Computed values

| formula | symmetry | system | functional | remark | result |
|---|---|---|---|---|---|
| Li2IrFeO4 | R-3m | - | DFT (PBE) | doubtful: the run may have ended in a false, metastable or unconverged electronic or spin state | DOS within ~0.2 eV of E<sub>F</sub> 0.974 states/eV per atom; spin polarisation of the electronic states near the Fermi level 2.54 %; highest spin magnetic moment among all atomic sites 1.871 μ_B |
| SnSi4Ge5 | I-4m2 | -3.6% biaxial strain in the (001) plane | DFT (PBE) | - | lowest optical phonon frequency at Γ (imaginary shown as negative) 47.35 cm^-1 |
| ordered Sn<sub>0.5</sub>Ge<sub>0.5</sub>Te | Pmn2<sub>1</sub> | - | rVV10 | - | crystal density 5.799 g cm⁻³; average distance from each atom to its closest neighbor 2.912 Å; cell length a 4.397 Å; lattice parameter b 12.24 Å; c-axis lattice parameter 4.753 Å; average nearest-neighbor distance at the 3-coordinate Te site 2.943 Å |
| PdSi<sub>4</sub> | Ccce | - | DFT (PBEsol) | - | DOS within ~0.4 eV of E<sub>F</sub> 0.229 states/eV per atom; highest phonon frequency at q = 0 for the cell used in the calculation 387.5 cm^-1 |